Calculated properties

1. Co2Pt8Be7Ga3 (Pmmm): DFT-r2SCAN bulk modulus B 213 GPa
2. Co4Ni (I4/m): DFT-r2SCAN bulk modulus B 215 GPa
3. AcNiO3 (Pm-3m): r2SCAN+U bulk modulus B 180 GPa
4. MgSO3·5H2O (Cm): r2SCAN+rVV10 bulk modulus B 24 GPa